We ran PBEsol on Sn2GeSi5 [P1] and found that its E_f is 0.12 eV per atom.
We ran LDA on SnSeTe [P1] (remark: doubtful: it includes the strain energy of another functional's geometry) and found that its E_f is -0.22 eV per atom.
We ran r2SCAN+rVV10 on Ti6TeS [Pm] and found that its E_f is -0.66 eV per atom.
We ran r2SCAN on Os2TaMg [P4/mmm] and found that its E_f is -0.24 eV per atom.